Computed values

clean (110) facet of W, reaction Mo(cht)(CO)3 → Mo(cht)(CO)2* + CO* (Mo(cht)(CO)3 = tricarbonyl(cycloheptatriene)molybdenum) at a full inhibitor layer of butanal (bound by butanal → C4H7O* + ½ H2; 4.0 per nm²), less one molecule per cell,, 1.48 nm² surface unit cell by optB88-vdW//r2SCAN+rVV10 (remark: not checked against measurements; a spectator ligand has slipped on or left its metal; the inhibitors move aside, over an unknown barrier) → adsorbed-product state energy with respect to the isolated reactants -2.54 eV
amorphous WO3 with 4.1 OH per nm² (a model of tungsten's native oxide), carrying the product of O-H* + Mo(NMe2)4 → O-Mo(NMe2)3* + HNMe2, reaction Mo(NMe2)3* + H2 → MoH(NMe2)2* + HNMe2, 1.46 nm² surface unit cell by r2SCAN+rVV10 (remark: one patch of a glass that a learned potential made; the precursor's own reaction is doubtful) → H–N separation at the saddle point for the bond that forms 1.38 Å, Mo–H separation at the saddle point for the bond that forms 1.91 Å, interatomic H–H distance at the TS for a bond that breaks 1.01 Å, Mo–N separation at the saddle point for the bond that breaks 2.06 Å, lower limit of the transition-state imaginary frequency 1240 cm-1, zero-point energy of the transition state less that of the separated reactants 0.12 eV